DFT results

With DD-PBE0 on HSE06 geometries, we obtain for a V_Ga center in hexagonal gallium(III) nitride (charge -1, spin 1, about Cs symmetry, nucleus: Ga with 4 N at 1.92 to 1.95 Å, 1.92 Å from the atom with the most spin, mean of 4 alike) a quadrupole coupling eQVzz/h of ⁶⁹Ga of 12.1 MHz and a net spin on the atom (in its Voronoi cell) of -0.004 electrons.